{"formula": "KNaLi2Se2", "sg": "P4mm", "xc": "DFT (PBEsol)", "optical extinction coefficient at a wavelength of 193 nm": 1.966}
{"formula": "CsAuO2", "sg": "C2/m", "xc": "HSE06 hybrid DFT", "remark": "doubtful: two programs disagree under PBEsol", "optical extinction coefficient at a wavelength of 193 nm": 0.565}